First-principles data

## MoTiSi2 (R-3m)
PET-OMat-S (machine-learned potential) results
remark: without LO-TO splitting
ω_max(Γ): 384 cm⁻¹

## Ta3VO10 (Pm), external pressure of 3 GPa
PBEsol+U results
calculated lowest direct bandgap: 1.804 eV

## Y3Sc4GaN8 (Pm)
PBE0 results
calculated band gap: 2.13 eV

## SrZrZn4Sb4 (P2/m), +3% biaxial strain in the (001) plane
PBEsol+SOC results
electronic density of states near the Fermi level (within about 0.2 eV): 0.520 states/eV per atom

## HgMnFeO4 (Pc)
r2SCAN meta-GGA results
calculated gap between occupied and unoccupied bands at the sampled k-points (may overestimate the band gap, reported as 0 below 0.1 eV): 0.55 eV

## ordered Ga0.75Al0.25N (Amm2), uniaxial strain ∥ [010]: +1%
HSE06@PBE results
calculated band gap: 3.49 eV
measured: Ga0.75Al0.25N (alloy, amorphous): optical gap 4.1 eV (film, from transmission cutoff near 300 nm, UV-visible transmission)

## ordered Hf0.5Ti0.5O2 (C2/m)
B3LYP+D3(BJ)-ATM results
calculated lowest direct bandgap: 5.401 eV

## Zr3C2 (P63/mmc)
vdW-DF-C09 results
calculated band gap: 0.00 eV

## ordered ZnS0.5Se0.5 (P3m1), biaxially strained by +2.25% in the (0001) plane
PBEsol+D3 results
calculated lowest direct bandgap: 1.629 eV

## SiO2 (P6422), biaxially strained by -0.8% in the (0001) plane
non-SCC DFTB (tight binding) results
strain energy per atom: 0.714 meV/atom
mean biaxial stress (tension positive): -1.099 GPa

## LuCo3Pt2Sb (R-3m)
DFT (PBE) results
net magnetization: 0.00 μB/atom

## MgSnSiO5 (Amm2), uniaxial strain ∥ [001]: +2.4%
DFT (PBEsol) results
directional harmonic mean hole mass ⟨1/m_h*⟩⁻¹: 2.803 m0